Calculations on the (100) YAu2Ga2 surface (space group P4/nmm) (10.6 Å film) with r2SCAN+SOC yield a density of states N(E) averaged over approximately E_F ± 0.2 eV of 0.477 states/eV per atom. Calculations on the (001) LaIrIn4 surface (space group Pmma) (22.3 Å film) with SOGGA yield a density of states N(E) averaged over approximately E_F ± 0.2 eV of 0.333 states/eV per atom.